Computed values

Q: What does r2SCAN+D3(BJ) give for ordered H₃In₀.₅Ga₀.₅NF₃ in #8 (remark: doubtful: it includes the strain energy of another functional's geometry)?
A: The energy of mixing ΔE_mix (reference states: H₃GaNF₃ and H₃InNF₃, both in space group Aem2) is -1.496 meV atom⁻¹.